DFT results

crystal & system & method & remark & result \\
\hline
Ru substituting on the Si site at the (211) twin interface in C11b-type MoSi$_2$ & 1 solute atom per 0.85 nm² & DFT (r2SCAN) & not checked against measurements; may not be fully relaxed & Δ(2γ_int) per solute atom in the Rice-Wang model, solute in the as-cleaved position (negative = embrittling) 1.12 eV; work of separation with solute minus that without, per area (solute not moved to another surface site after cleavage) 0.21 J/m^2; surface segregation energy from a substitutional site in bulk MoSi$_2$, solute left at its as-cleaved site (negative if bound) -1.70 eV \\
Sn at the coincidence interface of Ru(0001) with Al-terminated α-Al2O3(0001) & one solute atom per 0.76 nm², matched at 3:1 surface cells, rotated by 30°, Al2O3 strained by -1.6% and -1.6% & RPBE & the same calculation in r2SCAN missed its lab check; an idealized interface, with no sites tried inside the Al2O3; the cell's two interfaces act on each other across the thin layer; a lower structure may exist; a lower, rearranged form isn't counted & effect of solute on work of separation, per solute atom, Rice-Wang (positive = cohesion-enhancing, negative = embrittling), Ru-side fracture surface carrying the solute -2.40 eV \\
N interstitial at the Σ5 (310)/[001] symmetric tilt GB in Cu3Au-type Al$_3$Sc & 1 solute atom per 1.06 nm² & RPBE & not checked against measurements & change in Griffith work of interfacial separation per solute atom (Rice-Wang, negative if embrittling), solute at the energetically preferred site on either fracture surface -0.38 eV \\
P substituting for Si at the coincidence interface of tetragonal WSi2(110) with Si-terminated 3C-SiC(111) & one solute atom per 0.71 nm², matched at 4:9 surface cells, rotated by 0.2°, SiC strained by -1.7% and -2.5% & DFT-PBEsol & the same calculation in r2SCAN missed its lab check; an idealized interface, with no sites tried inside the SiC & change in Griffith work of interfacial separation per solute atom (Rice-Wang, negative if embrittling), solute on the WSi$_2$ fracture surface 0.39 eV \\
sulfur solute at the Σ3[1$\bar{1}$0](112) symmetrical tilt grain boundary in body-centered cubic tungsten & 1 solute atom per 0.74 nm² & DFT (r2SCAN) & only its sign was checked against measurements & Δ(2γ_int) per solute atom in the Rice-Wang model, solute in the as-cleaved position (negative = embrittling) -3.77 eV; work of separation with solute minus that without, per area (solute not moved to another surface site after cleavage) -0.82 J/m^2 \\
Br at the coincidence interface of Cu(111) with N-terminated TiN(111) & one solute atom per 0.66 nm², matched at 4:3 surface cells, rotated by 30°, TiN strained by -2.4% and -2.4% & DFT (r2SCAN) & this method missed its lab check; an idealized interface, with no sites tried inside the TiN & effect of solute on work of separation, per solute atom, Rice-Wang (positive = cohesion-enhancing, negative = embrittling), Cu-side fracture surface carrying the solute -4.12 eV; change in ideal work of separation per area, solute remaining on the Cu surface -0.99 J/m^2 \\
Zn at the Ir(111)‖3C-SiC(111) coincidence interface, SiC being Si-terminated & 0.77 nm² of interface per solute atom, surface cell ratio 4:3, relative rotation 30°, residual SiC strain 1.9% / 1.9% & RPBE & the same calculation in r2SCAN missed its lab check; an idealized interface, with no sites tried inside the SiC; the conductor would break within itself first; includes a transfer of charge that parted faces wouldn't have & change in Griffith work of interfacial separation per solute atom (Rice-Wang, negative if embrittling), solute on the SiC fracture surface -0.52 eV \\
Sb_Si at the coincidence-site-lattice interface between Si-terminated NiSi$_2$(111) and O-terminated α-quartz SiO$_2$(0001) & 0.88 nm² of interface per solute atom, surface cell ratio 7:4, relative rotation 19.1°, residual SiO$_2$ strain 2.4% / 2.4% & DFT (r2SCAN) & this method missed its lab check; an idealized interface, with no sites tried inside the SiO2; the partner has distorted; the fracture surfaces are metastable; the conductor would break within itself first; the bare oxygen-rich face may have a lower form & change in Griffith work of interfacial separation per solute atom (Rice-Wang, negative if embrittling), solute on the NiSi$_2$ fracture surface -0.64 eV; shift in the work of separation per unit interface area due to segregation, for cleavage leaving the solute on NiSi$_2$ -0.12 J/m^2 \\
Nb at the Σ3 (112)[1-10] symmetric tilt grain boundary in fcc Ir & one solute atom per 0.72 nm² & RPBE & only its sign in r2SCAN was checked against measurements & Δ(2γ_int) per solute atom in the Rice-Wang model, solute in the as-cleaved position (negative = embrittling) 0.04 eV \\
Sn substituting for Al at the Σ3 (112)[1-10] symmetric tilt grain boundary in CsCl-type IrAl & one solute atom per 0.88 nm² & DFT-PBEsol & not checked against measurements & change in Griffith work of interfacial separation per solute atom (Rice-Wang, negative if embrittling), solute at the energetically preferred site on either fracture surface -2.15 eV \\
interstitial F at the coincidence interface of Al$_3$Sc(111) with N-terminated WC-type TaN(0001) & 0.87 nm² of interface per solute atom, surface cell ratio 1:4, relative rotation 0°, residual TaN strain -1.6% / -1.6% & RPBE & the same calculation in r2SCAN missed its lab check; an idealized interface, with no sites tried inside the TaN; the fracture surfaces are metastable; the conductor would break within itself first & change in Griffith work of interfacial separation per solute atom (Rice-Wang, negative if embrittling), solute on the Al$_3$Sc fracture surface -1.61 eV \\
interstitial C at the metastable form of the coincidence interface of C54 TiSi2(001) with N-terminated TiN(111) & one solute in every 1.38 nm², 7:19 surface cells coincident, 4.2° twist, TiN lattice strained by -3.1% and -3.6%, axes ordered from a (shortest) to c (longest) & DFT (r2SCAN) & this method missed its lab check; an idealized interface, with no sites tried inside the TiN; the clean interface may be only metastable; on the faces it's nearly two separate defects; the fracture surfaces are metastable; the host has moments that may be an artifact; the conductor would break within itself first & change in Griffith work of interfacial separation per solute atom (Rice-Wang, negative if embrittling), solute on the TiSi$_2$ fracture surface -1.23 eV; shift in the work of separation per unit interface area due to segregation, for cleavage leaving the solute on TiSi$_2$ -0.14 J/m^2 \\
Co substituting for Ru at the Σ9 (221)[1-10] symmetric tilt grain boundary in CsCl-type RuAl & one solute atom per 0.80 nm² & RPBE & not checked against measurements; the fracture surfaces are metastable & change in Griffith work of interfacial separation per solute atom (Rice-Wang, negative if embrittling), solute at the energetically preferred site on either fracture surface -0.76 eV \\
Zn at the coincidence interface of Mo(110) with Ti(0001) & one solute atom per 1.05 nm², matched at 15:14 surface cells, rotated by 0.4°, Ti strained by 1.4% and -0.6% & RPBE & the same calculation in r2SCAN missed its lab check; an idealized interface, with no sites tried inside the Ti; the partner has distorted; may depend strongly on the coverage; the host has moments that may be an artifact & effect of solute on work of separation, per solute atom, Rice-Wang (positive = cohesion-enhancing, negative = embrittling), Mo-side fracture surface carrying the solute -0.13 eV \\
Zr_Si at the CoSi$_2$(111) (Si-terminated)/TaN(0001) (WC-type, Ta-terminated) coincidence interface & 0.86 nm² of interface per solute atom, surface cell ratio 7:12, relative rotation 10.9°, residual TaN strain -2.2% / -2.2% & DFT-PBEsol & the same calculation in r2SCAN missed its lab check; an idealized interface, with no sites tried inside the TaN; the conductor would break within itself first & change in Griffith work of interfacial separation per solute atom (Rice-Wang, negative if embrittling), solute on the TaN fracture surface 3.12 eV \\
Al$_3$Sc(111)/O-terminated α-quartz SiO$_2$(0001) coincidence interface with Ni substituted on Sc sites & 0.87 nm² of interface per solute atom, surface cell ratio 3:4, relative rotation 30°, residual SiO$_2$ strain 1.7% / 1.7% & DFT (r2SCAN) & this method missed its lab check; an idealized interface, with no sites tried inside the SiO2; the partner has distorted; a lower structure may exist; the conductor would break within itself first; the fracture surfaces are metastable; the bare oxygen-rich face may have a lower form & change in Griffith work of interfacial separation per solute atom (Rice-Wang, negative if embrittling), solute on the Al$_3$Sc fracture surface -0.41 eV; shift in the work of separation per unit interface area due to segregation, for cleavage leaving the solute on Al$_3$Sc -0.08 J/m^2 \\